Computed values

| crystal | space group | case | functional | remark | result |
|---|---|---|---|---|---|
| MoSnSe4 | - | bromine-on-selenium substitution (Br(Se)) (next to 2 Mo and 1 Sn) in a sheet, site fraction 1/24 | SCAN+rVV10 | doubtful: it includes the strain energy of another functional's geometry | substitutional energy -0.7 eV |
| Al4Ni3Ru2Ti (110) | P4mm | t_film = 6.3 Å | GGA-PBEsol | - | surface formation energy 2.1 J m⁻² |
| ordered Ni3In0.5Ga0.5 | P4/mmm | neutral gallium antisite on the indium site (Ga(In)), 32-atom simulation cell | r2SCAN+rVV10 | - | N(E) within ~0.4 eV of EF 0.696 states/eV per atom; spin polarization near the Fermi level -50.70 %; total magnetization of the cell 7.446 μB; max. atomic spin moment ms 0.440 μB |
| InMg2NaSe4 (100) | I-42m | t_film = 15.6 Å | r2SCAN+D3(BJ) | - | electron affinity χ 4.1 eV |
| Cd3HgZnS5 | P1 | Ga substituting for Cd (site 1 of 3), 1 in 9 | TM | doubtful: it includes the strain energy of another functional's geometry | substitutional energy 0.5 eV |
| CdV2Br6 | - | free-standing 2D crystal | vdW-DF-cx | - | max. atomic spin moment ms 2.794 μB |
| L12-ordered Pt3Co | - | titanium-on-cobalt substitution (Ti(Co)), 11.1% Ti substitution | PBEsol+DMFT | - | largest long-lived d-shell local moment in the paramagnetic state 1.657 μB; largest instantaneous d-shell magnetic moment 1.928 μB |
| Ag5InSn | P4/mmm | neutral In vacancy, 28-atom cell, from the pure elements | PET-OMAD-S (machine-learned potential) | - | formation energy 1.2 eV |